Au4Pd5Mg4 (space group I4/m, tetragonal) by r2SCAN → E_f -0.53 eV per atom
Pt2Ba6IBr3 (space group C2/m, monoclinic) by r2SCAN+rVV10 → occupation n_5p per Ba atom 5.9, E_F-referenced center of mass of the occupied Ba 5p partial DOS -14.60 eV, occupation n_5d per Pt atom 9.5, E_F-referenced center of mass of the occupied Pt 5d partial DOS -3.14 eV, occupation n_5p per I atom 5.7, E_F-referenced center of mass of the occupied I 5p partial DOS -5.55 eV
ScLa2As2 (space group P4/mbm, tetragonal) by r2SCAN+rVV10 → free-carrier plasma frequency 2.53 eV, r.m.s. Fermi speed 2.79 ×10⁵ m/s, ρλ 23.9 ×10⁻¹⁶ Ω m², minimum plasma frequency 2.50 eV, ω_p,max 2.60 eV, ρ_0λ along the best axis 22.5 ×10⁻¹⁶ Ω m²
AuPt5 (space group C2/m, monoclinic) by r2SCAN → atomic volume 15.6 Å³/atom
InNa6F12 (space group R-3, rhombohedral) by r2SCAN → m_e* (∥ ab) 4.0 m_0, electron effective mass along the c axis 3.3 m_0
UPr3O6Cl3 (space group P6_3/m, hexagonal) by r2SCAN → atomic volume 16.7 Å³/atom
CoNiS4 (space group P2_1/c, monoclinic) by r2SCAN → average partial charge on nickel by Bader partitioning 0.78 e, average partial charge on cobalt by Bader partitioning 0.75 e, average partial charge on sulfur by Bader partitioning -0.38 e
Pr2I6O18 (space group P2_1/c, monoclinic) by r2SCAN shifted to the HSE06 gap (remark: 4f levels left out) → photon energy hν at the 1 per micron onset of direct absorption 4.94 eV, calculated absorption onset relative to the band gap 0.01 eV, photon energy hν at the 10 per micron onset of direct absorption 5.20 eV, absorption coefficient at 589 nm from direct transitions 0.00 per μm, maximum theoretical PV efficiency for a 0.5-micrometer-thick absorber (direct absorption only) 0.0 %